[LAK on r²SCAN geometries] amorphous gallium-zinc oxide (1:5 Ga:Zn), Zn atom (bonded to 4 O; 3.08 Å from the defect) at interstitial H (charge -1; as a hydroxyl; nearest metals Zn at 2.4 Å, Zn at 2.5 Å, Zn at 2.5 Å, Zn at 2.8 Å and Zn at 3.1 Å) (remark: such values missed their lab check; a learned potential made the glass; it may ionize in a larger cell; metals trap two of the electrons, and in HSE06 such forms are almost never as stable as charge +1): C_Q(⁶⁷Zn) = 10.8 MHz
[HSE06] 3C-silicon carbide (F-43m, #216), substitutional Rh impurity at the Si site (Rh_Si), 3C polytype, charge -1, spin 1, about Cs symmetry, nucleus: C with 4 Si at 1.88 to 1.90 Å, 4.76 Å from the atom with the most spin, mean of 4 alike, the higher in isotropic coupling's size of 2 such (remark: the ground state is unsure): smallest-magnitude principal value of the ¹³C hyperfine tensor = 6.63 MHz, intermediate-magnitude principal value of the ¹³C hyperfine tensor = 6.64 MHz, largest-magnitude principal value of the ¹³C hyperfine tensor = 7.98 MHz, core-polarization contribution to the ¹³C isotropic hyperfine coupling constant = -0.18 MHz